Calculated properties

Task: estimate the HISS result for a sheet of Ca2MnI6 [R-3] (1 layer).
Answer: net magnetic moment μ 0.6 μB per atom